DFT results

[r²SCAN+rVV10] TiVGa6 (P4/mmm): formation energy = -0.32 eV atom⁻¹
[r²SCAN+rVV10] Rb3BiO3 (P213): formation energy = -1.52 eV atom⁻¹
[DFT (r2SCAN)] Mo4FeCo3Si4 (Pm): formation energy = -0.40 eV atom⁻¹
[DFT (PBEsol)] HfMo7N12 (Cm): formation energy = -0.66 eV atom⁻¹
[DFT (r2SCAN)] RbSr4BiCu2O8 (P-1): formation energy = -2.07 eV atom⁻¹
[DFT (r2SCAN)] CaO (burnt lime) (P63/mmc): formation energy = -3.05 eV atom⁻¹; vs measured: CaO (cubic, Fm-3m): formation enthalpy = -635.5 kJ/mol (293 K)
[DFT (r2SCAN)] BaLaMgAsO6 (P42/mmc): formation energy = -2.78 eV atom⁻¹
[DFT (r2SCAN)] MgAuGa (P-62m): formation energy = -0.45 eV atom⁻¹
[DFT (r2SCAN)] PbSiC2 (P3m1): formation energy = 0.84 eV atom⁻¹
[DFT (r2SCAN)] TiSi2O6 (P-1): formation energy = -3.10 eV atom⁻¹
[DFT (r2SCAN)] Sr9Ti4O17 (I4/mmm): formation energy = -3.33 eV atom⁻¹
[DFT (r2SCAN)] TiGe2O6 (C2/c): formation energy = -2.24 eV atom⁻¹
[DFT (r2SCAN)] Hf2Ta4Rh7Sb6As (P1): formation energy = -0.71 eV atom⁻¹
[r²SCAN+rVV10] Ti2SbTe2 (P63/mmc): formation energy = -0.72 eV atom⁻¹
[DFT (r2SCAN)] CsTi2TaS6 (P-62m): formation energy = -1.55 eV atom⁻¹
[DFT (r2SCAN)] alpha-PbBiVO5: formation energy = -1.95 eV atom⁻¹